Zn2MnTaO6 (space group P1)
functional: DFT-HSE06
calculated band gap E_g: 2.74 eV

Sc-Zn-Ga compound Sc2Zn2Ga3 (space group Cmcm, orthorhombic)
functional: DFT-r2SCAN
reflectance at 450 nm: 52 %
reflectance at 550 nm: 56 %
reflectance at 633 nm: 57 %
reflectance at 650 nm: 57 %